Computed values

Compound	Symmetry	System	Functional	Result
Cs2AgCd	R3m, rhombohedral	-	r2SCAN	r2SCAN product λ⟨ω²⟩ of EPC constant and mean square phonon frequency 12 meV²; r2SCAN logarithmically averaged phonon energy ħω_log 4.6 meV
Ag2CdSnSe2S2	C2	temperature: 300	HSE06	HSE06 lattice thermal conductivity κ_lat in the c direction at 300 K from the phonon Boltzmann equation 0.82 W m⁻¹ K⁻¹